Simulation summary

crystal & space group & case & theory & remark & result \\
\hline
hexagonal Ti & P63/mmc & Sb_Ti at the unstable stacking fault along the 1/3[-12-10] slip path on (10-10) & PBEsol on r2SCAN geometries & not checked against measurements & segregation energy (on the site nearest the fault plane, negative if bound) 0.096 eV; segregation energy (on the lowest site near the fault, negative if bound) -0.253 eV \\
hexagonal WC & P-6m2 & vacancy-mediated migration of platinum, on C's site, paired with a vacancy of C & RPBE on r2SCAN geometries & the same calculation in r2SCAN missed its lab check; an upper bound & activation energy of diffusion at a fixed vacancy concentration 2.73 eV \\
rhombohedral perovskite LaAlO3 & - & complex of an oxygen monovacancy and oxygen-site nitrogen, charge +3, atom: Al with 4 O at 1.75 to 1.84 Å and 1 N at 1.87 Å, 1.9 Å from the defect & HSE06 ΔSCF on r2SCAN geometries & such values missed their lab check, which had only other elements & core-level Al 2p binding-energy shift (relative to the perfect crystal) 0.02 eV \\
tetragonal IrO2 & P42/mnm & iridium-site palladium, rich limits set by the pure elements or spontaneous vacancies, ignoring other compounds & r²SCAN & not checked against measurements & solution energy (Ir-rich, Pd from bulk Pd) 1.48 eV; solution energy (O-rich, Pd from bulk Pd) -1.37 eV \\
non-crystalline In–Ga–Zn oxide with [In]:[Ga]:[Zn] = 2:3:1 & - & Ga atom (bonded to 5 O; 3.74 Å from the defect) at an O vacancy with one H 2.1 Å away (charge -1; as H on metal; the missing O was bonded to 1 In and 2 Ga; the metals nearest to the vacant site are Ga at 1.6 Å, Ga at 1.6 Å, In at 2.3 Å, Ga at 3.5 Å and Ga at 3.8 Å) & HSE06 on r2SCAN geometries & such values missed their lab check; a learned potential made the glass; metals trap two of the electrons, and in HSE06 such forms are almost never as stable as charge +1 & quadrupole coupling C_Q of ⁷¹Ga -10.9 MHz \\
amorphous indium gallium oxide with an atomic In:Ga ratio of 3:1 & - & O atom (bonded to 4 In; 3.29 Å from the defect) at an O vacancy holding one H (charge +1; as H on metal; the missing O was bonded to 4 In; nearest metals In at 2.2 Å, In at 2.3 Å, In at 2.3 Å, In at 2.4 Å and In at 3.6 Å) & r²SCAN & not checked against measurements; a learned potential made the glass; without the cell's charged background, about 0.2 eV higher per unit of positive charge; with the core hole its sign may differ & initial-state O 1s binding-energy shift (relative to its element's mean in the defect-free film) -0.11 eV; initial-state O 1s binding-energy shift (relative to the same atom without the defect) -0.01 eV \\
interstitial H in amorphous In-Mg oxide (In:Mg = 5:1) & - & 145-atom sample no. 1 & HSE06 & a learned potential made the glass; the activation energy is too high, to judge by measurements on In-Ga-Zn oxides & long-range migration barrier from the deepest site (charge +1) 1.32 eV \\
V_O with added S near the a-SiO2/a-InGaZnO4 interface & - & 3.3 Å into the amorphous InGaZnO4 from interface 1 & HISS & one site in one model; a metastable level in HSE06; the same calculation in HSE06 missed its lab check & transition level above valence band of amorphous InGaZnO4 (+1/0) 1.51 eV \\